DFT results

Q: What does WC give for intermetallic ZrVMoGa4 (space group I-4m2, #119) (remark: doubtful: it includes the strain energy of another functional's geometry)?
A: The energy of mixing from ZrV2Ga4 and ZrMo2Ga4 in the I4/mmm structure is -12.45 meV/atom.